La₂PdAs₂ (space group No. 194) was studied in r2SCAN, where its formation energy from the elements equals -1.57 eV atom⁻¹.
Sr9P5N12 (space group P-1) was studied in HSE06, where its formation energy from the elements equals -1.03 eV atom⁻¹.
Na2Co(CO3)2 (space group R-3) was studied in r2SCAN+U, where its theoretical density equals 3.26 g/cm3 and its energy above the convex hull of competing phases equals 2 meV per atom.
Within r2SCAN, Zr₃Sn (space group No. 194) is found to have a theoretical density of 7.30 g/cm3, an energy above the convex hull of competing phases of 37 meV per atom, an E_coh of 5.47 eV atom⁻¹ and a total DOS at the Fermi energy of 0.80 per eV per atom.